Q: What does DFT-r2SCAN give for CoZn (P4/nmm, no. 129)?
A: The quadrupole coupling size (Zn) is 0.869 MHz and the highest NQR line (Zn) is 0.261 MHz.

Q: What does DFT-r2SCAN give for KNO3-IV?
A: The quadrupole coupling size (N) is 0.114 MHz and the highest NQR line (N) is 0.103 MHz.

Task: estimate the DFT-r2SCAN result for TaZn2Ga4 (I4/mmm, no. 139).
Answer: quadrupole coupling size (Zn) 15.6 MHz, highest NQR line (Zn) 4.46 MHz, field gradient Vzz (Ga) -9.00 ×10²¹ V/m², field gradient's asymmetry (Ga) 0.34, quadrupole coupling size (Ga) 37.2 MHz and highest NQR line (Ga) 19.0 MHz

Q: What does DFT-r2SCAN give for MgBe2N2 (P-3m1, no. 164)?
A: The quadrupole coupling size (Be) is 0.173 MHz, the highest NQR line (Be) is 0.087 MHz, the field gradient Vzz (N) is 0.61 ×10²¹ V/m², the field gradient's asymmetry (N) is 0.00, the quadrupole coupling size (N) is 0.300 MHz and the highest NQR line (N) is 0.225 MHz.